First-principles data

Task: estimate the vdW-DF3-opt1 result for Ga substituting for B in BSi2P [I-42d] (1 in 10) (remark: doubtful: it includes the strain energy of another functional's geometry).
Answer: substitution energy 1.28 eV

Q: What does PET-MAD-S 1.6 (machine-learned potential) give for S_Se (site 3 of 3) in WSe6ICl6 [P-1, #2] (1 out of 12) (remark: doubtful: it includes the strain energy of another functional's geometry)?
A: The substitution energy is 0.03 eV.

Q: What does r²SCAN give for B substituting for Zn in stannite Cu2ZnGeS4 (1 in 4)?
A: The substitution energy is 2.39 eV.

Task: estimate the HSE result for Re_Mo in beta-MoB2 (1 out of 8).
Answer: substitution energy 0.61 eV

Q: What does r²SCAN give for Ga_Pt in MnCo3PtNi3 [Pmm2, #25] (1 out of 4)?
A: The substitution energy is -0.25 eV.

Task: estimate the HSE result for Al_As in Zr3CAs [Cmcm, #63] (1 out of 6).
Answer: substitution energy 2.56 eV

Task: estimate the MACE-MPA-0 (machine-learned potential) result for O_N (next to 5 Hf and 1 Ti) in Hf2TiN3 [P21/m, #11] (1 out of 12).
Answer: substitution energy -1.37 eV

Q: What does GGA-PBEsol give for Nb substituting for Sc (next to 12 Al, 1 La and 3 Sc) in LaSc3Al8 [P3m1] (1 in 9)?
A: The substitution energy is 0.82 eV.

Q: What does r²SCAN give for Gd substituting for Y (4-fold site) in Y3Si2 [P4/mbm] (1 in 18) (remark: doubtful: it includes the strain energy of another functional's geometry)?
A: The substitution energy is 0.09 eV.

Task: estimate the GGA-PBEsol result for Mn_Ti in Ti2NbSi2 [P4/mbm, #127] (1 out of 12).
Answer: substitution energy 1.74 eV

Q: What does GGA-PBEsol give for Bi_Te (5-fold site) in FeCr2Te4 [C2/m, #12] (1 out of 16) (remark: doubtful)?
A: The substitution energy is 0.74 eV.

Q: What does r²SCAN+rVV10 give for Ti_Nb (site 2 of 5) in Nb5CrCN5 [Pm, #6] (1 out of 10) (remark: not the ground state)?
A: The substitution energy is -1.34 eV.

Task: estimate the rev-vdW-DF2 result for Si_Al in ZrNbAlC [P-3m1, #164] (1 out of 8) (remark: doubtful: it includes the strain energy of another functional's geometry).
Answer: substitution energy -0.28 eV

Q: What does DFT-LDA give for Sn substituting for Ga in Ti3GaCN [P-3m1] (1 in 8) (remark: doubtful: it includes the strain energy of another functional's geometry)?
A: The substitution energy is 0.12 eV.

Task: estimate the GGA-PBEsol result for Mg_In (site 2 of 4) in In4Al4P3As5 [Cm, #8] (1 out of 8).
Answer: substitution energy 0.02 eV

Task: estimate the r²SCAN result for Pt_Ag in Ca2Ni3AgSb4 [P-4m2, #115] (1 out of 4).
Answer: substitution energy -1.03 eV